Calculated properties

compound; system; functional; remark; adsorption energy penalty vs. the clean surface (positive = weaker binding) [eV]
(CH₃)₂NNH₂ on acac-precovered Rh(111) (1.9 acac/nm²); 1.57 nm² cell, acac: acetylacetonate; RPBE//rev-vdW-DF2; "the same calculation in rev-vdW-DF2 missed its lab check on clean surfaces; the clean surface's cell may differ in width"; 0.26
HI adsorbed on Mo(110) precovered with 1.1 PhMe per nm²; A = 1.75 nm²; optB88-vdW//rev-vdW-DF2; "the same calculation in rev-vdW-DF2 missed its lab check on clean surfaces; an adsorbed state may be short-lived; the clean surface's cell may differ in width"; 0.05